Calculated properties

SCAN predicts that GeSnO2Br2 in P4mm has a theoretical E$_{gap}$ of 0.00 eV. DFT-HSE06 predicts that C3 Si2 Zr5 in R$\bar{3}$m has a theoretical E$_{gap}$ of 0.00 eV. DD-RSH-CAM gives LaCuSe2 in P63/mmc a theoretical E$_{gap}$ of 3.42 eV. DFT-HSE06 predicts that Na2 O4 P1 Tl1 in I$\bar{4}$2m has a theoretical E$_{gap}$ of 4.77 eV. DFT-HSE06 predicts that Ta6Mo in I4/mmm has a theoretical E$_{gap}$ of 0.00 eV. GW (G0W0 from HSE06) predicts that Cd1 Ge1 O6 Zn3 in R3m (using the CdZn$_3$SnO$_6$ cell parameters) has a theoretical E$_{gap}$ of 1.46 eV. DFT-HSE06 predicts that bismuth orthotantalate (BiTaO$_4$) in I4$_1$/amd has a theoretical E$_{gap}$ of 4.04 eV. Measurements on BiTaO4 (phase not stated) find a band gap of 2.7 eV. HSE06+D3(BJ) gives sulfur(VI) oxide (SO$_3$) in P$\bar{4}$2$_1$c a theoretical E$_{gap}$ of 7.59 eV. DFT-HSE06 gives Ga2 Mg1 Te4 in Ama2 a theoretical E$_{gap}$ of 0.98 eV. DFT (LDA) predicts that Cd2 S2 Se1 Zn1 in Imm2 has a theoretical E$_{gap}$ of 0.82 eV. DFT-HSE06 gives Al1 O3 Sb1 in R3m a theoretical E$_{gap}$ of 4.29 eV. DFT-r2SCAN predicts that lanthanum iron oxide (LaFeO$_3$) in Imma has a theoretical E$_{gap}$ of 1.66 eV. DFT-r2SCAN predicts that Ag1 Au1 Cu6 In4 in P3m1 has a theoretical E$_{gap}$ of 0.00 eV. DFT-HSE06 predicts that La1 Li1 S2 in R$\bar{3}$m has a theoretical E$_{gap}$ of 3.01 eV. DD-r2SCANH gives As2 Br1 Cl1 H4 Hg2 in Pmm2 a theoretical E$_{gap}$ of 3.52 eV. DFT (LDA) gives antifluorite Mg2Ge in Fm-3m a theoretical E$_{gap}$ of 0.41 eV. In the lab, Mg2Ge (Fm-3m) shows a band gap of 0.54 eV (antifluorite, 298 K, indirect). HSEsol predicts that Co6Mg3Al2Si in Immm (at 4.5 GPa) has a theoretical E$_{gap}$ of 0.00 eV. HSE06+D3(BJ) gives Mo2Re2S7Te in Pm a theoretical E$_{gap}$ of 0.00 eV. HISS gives Ir2 W1 in C2/m (using the WCo$_2$ cell parameters) a theoretical E$_{gap}$ of 0.00 eV. DFT-PBEsol gives Ti2RuNiBi2 in I-42d a theoretical E$_{gap}$ of 0.33 eV. rMS-RPBEl gives Ga4 In2 S3 Se2 Te1 in Cm (+3% shear deformation between [010] and [001]) a theoretical E$_{gap}$ of 1.48 eV. HSE12s gives Mn1 Te4 Ti1 in P$\bar{3}$m1 a theoretical E$_{gap}$ of 0.00 eV. DFT-HSE06 predicts that Ag1 Cu1 In1 Y1 in F$\bar{4}$3m has a theoretical E$_{gap}$ of 0.00 eV. DFT-HSE06 gives Cd1 O6 Sr4 Zn1 in C2/m (at 4 GPa) a theoretical E$_{gap}$ of 2.21 eV. DFT-HSE06 predicts that Ba2 Mn1 O6 U1 in Fm$\bar{3}$m has a theoretical E$_{gap}$ of 1.66 eV. LDA (VWN) predicts that As1 Ba1 F1 Zn1 in P4/nmm (remark: doubtful: the gap is so narrow that the bands may be crossed or inverted) has a theoretical E$_{gap}$ of 0.14 eV. DFT-HSE06 predicts that Al1 Ga2 In2 Sb5 in C222$_1$ (+0.5% (001) biaxial strain) has a theoretical E$_{gap}$ of 0.67 eV. SOGGA11 predicts that Pt2CoPdNi4Si4 in Amm2 has a theoretical E$_{gap}$ of 0.00 eV. mBEEF predicts that Ge3 S1 Se4 Sn2 in R3m has a theoretical E$_{gap}$ of 0.48 eV. HSEsol gives Ni3 Se4 V1 in P$\bar{4}$2m (-1% (001) biaxial strain) a theoretical E$_{gap}$ of 0.00 eV. r2SCAN-L gives Zn2Ge2Sb3P in C2 a theoretical E$_{gap}$ of 0.31 eV. DFT-HSE06 gives CaSeO3 in P21/c a theoretical E$_{gap}$ of 5.80 eV.